Calculated properties

With HSE06 + SOC, we obtain for Ru2TiGe (Fm-3m) a undoped Seebeck coefficient (600 K) of 346 μV/K and a undoped Seebeck coefficient (900 K) of 276 μV/K.

Calculations on orthorhombic Zr<sub>2</sub>SeS<sub>3</sub> (Pmn2<sub>1</sub>) with r2SCAN + SOC (remark: The undoped crystal's own electrons and holes change the coefficient by 10 μV/K or more up to 10¹⁸ per cm³ at 900 K, and the second set's often at heavier doping and lower temperature too. Those values hang on the gap, and on giving electrons and holes the same relaxation time. r2SCAN usually makes a gap too narrow. HSE06 gives these bands a gap of 1.45 eV) yield a undoped Seebeck coefficient (900 K) of -4 μV/K.